Computed values

[HSE06@PBE] SrPbZr2O6 [Pmm2]: calculated lowest direct band-gap energy E_dir = 4.826 eV
[PET-OMat-S (machine-learned potential)] Hf2WGeO8 [P2]: modulus of rigidity (Hill average) = 26.02 GPa, E_Hill = 73.13 GPa, ν_VRH = 0.406, longitudinal sound velocity vl (polycrystalline) = 4.769 km/s, transverse elastic wave velocity in the polycrystal = 1.902 km/s, elastic-constant Debye temperature TD = 264.5 K
[PBE+D3(BJ)] B4N3P [P-6m2]: a-axis length = 2.720 angstrom, lattice constant c = 13.38 angstrom, mass per unit volume = 2.250 g/cc, mean nearest-neighbor separation = 1.571 angstrom
[DFT-LDA] bismuth manganese sulfide BiMnS3 [C2/m]: total magnetic moment per atom = 0.00 μ_B/atom
[SevenNet-l3i5 (machine-learned potential)] wurtzite InSb [P63mc]: compression modulus = 36 GPa [measured: InSb (F-43m): bulk modulus = 46.7 GPa (298 K, from single-crystal elastic constants)]
[DFT-LDA] ScSbSeTe2, two-dimensional structure: calculated energy band gap = 0.75 eV
[PET-OMat-S (machine-learned potential)] Sn2GeSiN4 [Pmc21]: lowest ω_opt(Γ) (< 0 if imaginary) = 57.87 cm-1
[GGA-PBEsol] chromium tin telluride CrSnTe3, two-dimensional structure: ionization potential (IP) = 4.83 eV
[GGA-PBE] lithium niobium oxide LiNbO3 [C2/m] (remark: doubtful: the k-points may have missed a band edge, or a crossing of bands): electron band mass = 2.71 m0
[GFN1-xTB (tight binding)] Ti5HfCN5 [P3m1]: compression modulus = 225 GPa
[GGA-PBE] monoclinic AlNbO4, biaxial ε∥ = -4.5%, (001) plane: strain energy per atom = 59.65 meV/atom, mean in-plane stress σ∥ (positive = tensile) = -17.95 GPa
[GGA-PBE] lithium silver indium silicide Li4AgInSi2 [R-3m], constrained to the Li4AgInGe2 lattice: calculated energy band gap = 0.00 eV